C4Hf2NbW(010) surface in C2/m, #12, 4.7 Å thin film by r²SCAN+SOC => work function φ 3.8 eV
Au8CuIn2(001) surface in Immm, #71, 5.9 Å thin film by HSE06 (remark: doubtful) => work function φ 4.6 eV